DFT results

formula & case & functional & remark & E$_{th}$ (thermochemical, 0 K) [eV] \\
\hline
gas-phase dissociative electron attachment e⁻ + nPrCHO → CH2CHO + C2H5⁻ & parent molecule: butanal & CCSD(T)//ωB97X-D3(BJ) & not checked against measurements & 3.71 \\
gas-phase ion-pair dissociation e⁻ + RuH$_2$Cl → RuHCl⁺ + H⁻ + e⁻ & - & CCSD(T)//ωB97X-D3(BJ) & not checked against measurements; a species has a lower, rearranged form & 10.26 \\
the gas-phase dissociative ionization e⁻ + InMe(NH2) → InMe⁺ + NH2 + 2 e⁻ & - & B2GP-PLYP-D3(BJ)//ωB97X-D3(BJ) & not checked against measurements & 8.90 \\
the gas-phase dissociative ionization e⁻ + WOCl4(AsH3) → WCl4(AsH3)⁺ + O + 2 e⁻ & - & B2GP-PLYP-D3(BJ)//ωB97X-D3(BJ) & not checked against measurements & 13.70 \\
electron attachment to an isolated RuO(OH)$_2$ molecule with dissociation into neutral RuO(OH) and the OH⁻ anion & - & CCSD(T)//ωB97X-D3(BJ) & not checked against measurements; some of this molecule's thresholds have a large triples correction; a ground state's spin is unsure & 1.53 \\
the gas-phase ion-pair formation e⁻ + ZrF → Zr⁺ + F⁻ + e⁻ & - & r²SCAN-D4//ωB97X-D3(BJ) & not checked against measurements; a ground state's spin is unsure; an atom's spin-orbit lowering may be too small & 9.56 \\
gas-phase dissociative electron attachment e⁻ + tBuOH → (CH3)2COH⁻ + CH3 & parent molecule: tert-butanol & ωB97M-V//ωB97X-D3(BJ) & not checked against measurements & 3.72 \\
O$_2$CH-loss channel giving rearranged [Al(O$_2$CH)]⁻ in gas-phase DEA to Al(O$_2$CH)$_2$ & - & ωB97M-V//ωB97X-D3(BJ) & not checked against measurements & 3.75 \\
gas-phase ion-pair dissociation e⁻ + GeH$_2$F$_2$ → GeHF$_2$⁺ + H⁻ + e⁻ & - & r²SCAN-D4//ωB97X-D3(BJ) & not checked against measurements & 11.80 \\
gas-phase dissociative electron attachment e⁻ + ZrCl3(acac) → ZrCl2(acac) + Cl⁻ & acac: acetylacetonato & ωB97M-V//ωB97X-D3(BJ) & not checked against measurements & 0.73 \\
e + WO(OH) → OH + WO+ + 2e (dissociative ionization, gas phase) & - & PBE0-D3(BJ)//ωB97X-D3(BJ) & not checked against measurements & 12.73 \\
gas-phase EI fragmentation Si(SiH$_3$)Cl$_2$ + e⁻ → [Si(SiH$_3$)Cl]⁺ + Cl + 2e⁻ & - & PBE0-D3(BJ)//ωB97X-D3(BJ) & not checked against measurements & 11.76 \\
IrF$_3$ + O⁻ channel of DEA to gaseous IrOF$_3$ & - & PBE0-D3(BJ)//ωB97X-D3(BJ) & not checked against measurements & 2.49 \\
the gas-phase ion-pair formation e⁻ + BH2Me → BHMe⁺ + H⁻ + e⁻ & - & ωB97M-V//ωB97X-D3(BJ) & not checked against measurements & 10.55 \\
the gas-phase ion-pair formation e⁻ + SnCl4(NHMe2) → SnCl3(NHMe2)⁺ + Cl⁻ + e⁻ & - & r²SCAN-D4//ωB97X-D3(BJ) & not checked against measurements & 6.55 \\
ReF⁻ formation by electron attachment to gas-phase ReF$_2$ with loss of a neutral fluorine atom & - & B2GP-PLYP-D3(BJ)//ωB97X-D3(BJ) & not checked against measurements & 4.13 \\
gas-phase ion-pair formation e⁻ + GeMeCl2 → GeCl2⁻ + CH3⁺ + e⁻ & - & PBE0-D3(BJ)//ωB97X-D3(BJ) & not checked against measurements & 9.82 \\
gas-phase dissociative ionization e⁻ + MoCpBr → MoCp + Br⁺ + 2 e⁻ & - & B2GP-PLYP-D3(BJ)//ωB97X-D3(BJ) & not checked against measurements & 16.59 \\
gas-phase dissociative ionization e⁻ + SiMe2(NMe2)2 → SiMe(NMe2)2 + CH3⁺ + 2 e⁻ & - & B2GP-PLYP-D3(BJ)//ωB97X-D3(BJ) & not checked against measurements & 13.61 \\
the gas-phase dissociative electron attachment e⁻ + GeMe2Br → GeMeBr⁻ + CH3 & - & B2GP-PLYP-D3(BJ)//ωB97X-D3(BJ) & not checked against measurements & 0.61 \\
SiCl⁻ formation by electron attachment to gas-phase SiClBr with loss of a neutral bromine atom & - & PBE0-D3(BJ)//ωB97X-D3(BJ) & not checked against measurements & 2.43 \\
gas-phase dissociative electron attachment e⁻ + GeH3(iPr) → GeH2(iPr)⁻ + H & - & CCSD(T)//ωB97X-D3(BJ) & not checked against measurements & 2.08 \\
electron attachment to an isolated CF$_3$SO$_3$H molecule with dissociation into neutral CF$_3$SO$_2$ and the OH⁻ anion & parent molecule: trifluoromethanesulfonic acid & CCSD(T)//ωB97X-D3(BJ) & not checked against measurements & 2.01 \\
gas-phase ion-pair formation e⁻ + Hf(CF3)(OMe)3 → Hf(OMe)3⁺ + CF3⁻ + e⁻ & - & r²SCAN-D4//ωB97X-D3(BJ) & not checked against measurements & 7.77 \\